DFT (r2SCAN) gives In₃CuPd₂Mg₃ (P-62m, #189) a bulk elastic modulus of 83 GPa.
DFT (r2SCAN) gives AlAg₂Mg (Fm-3m, #225) a bulk elastic modulus of 92 GPa.
DFT (r2SCAN) gives Sr4HfO6 (R-3c) a bulk elastic modulus of 97 GPa.
DFT (r2SCAN) gives Pt₃Fe (Pmmn, #59) a bulk elastic modulus of 243 GPa.
DFT (r2SCAN) predicts that InCu₄Gd (F-43m, #216) has a bulk elastic modulus of 114 GPa.
DFT (r2SCAN) gives Sc4ZrIn3 (I4/mmm) a bulk elastic modulus of 75 GPa.
DFT (r2SCAN) gives Al₂BaSi₂O₈ (P2₁/c, #14) a bulk elastic modulus of 73 GPa.
DFT (r2SCAN) predicts that Mn₆MgP₄ (P-6m2, #187) has a bulk elastic modulus of 117 GPa.
r²SCAN+rVV10 predicts that Bi₂Ca₄O (P2₁/m, #11) has a bulk elastic modulus of 34 GPa.
r²SCAN+rVV10 gives C₂H₄N₄S (P2₁/c, #14) a bulk elastic modulus of 18 GPa.
DFT (r2SCAN) gives Ni₂CoY₃ (P4/mmm, #123) a bulk elastic modulus of 84 GPa.
DFT (r2SCAN) predicts that orthorhombic AgNO₃ has a bulk elastic modulus of 35 GPa. When it is measured, the bulk modulus is 28.8 GPa.
DFT (r2SCAN) predicts that SrMg(SO4)2 (R-3) has a bulk elastic modulus of 64 GPa.
DFT (r2SCAN) predicts that RaO (Fm-3m, #225) has a bulk elastic modulus of 68 GPa.
r²SCAN+rVV10 predicts that N₄H₁₄S₂O₈ (P-1, #2) has a bulk elastic modulus of 28 GPa.
DFT (r2SCAN) predicts that arsenopyrite-type FeAsTe has a bulk elastic modulus of 118 GPa.
DFT (r2SCAN) predicts that Sc4ZnAl3 (R-3m) has a bulk elastic modulus of 82 GPa.
DFT (r2SCAN) predicts that NbHf₃O (Pm-3m, #221) has a bulk elastic modulus of 162 GPa.
DFT (r2SCAN) predicts that Y3Rh4In (R-3m) has a bulk elastic modulus of 126 GPa.
r²SCAN+rVV10 predicts that VSb2Se4 (C2/m) has a bulk elastic modulus of 27 GPa.
DFT (r2SCAN) gives Pt₂Ni₃ (Pm, #6) a bulk elastic modulus of 216 GPa.
DFT (r2SCAN) gives CuSrAs₂O₇ (P2₁/c, #14) a bulk elastic modulus of 64 GPa.
DFT (r2SCAN) gives Ru₅Zr₄Mg (P4/mmm, #123) a bulk elastic modulus of 172 GPa.
r²SCAN+U predicts that mullite-type Ga₂Fe₂Bi₂O₉ has a bulk elastic modulus of 95 GPa.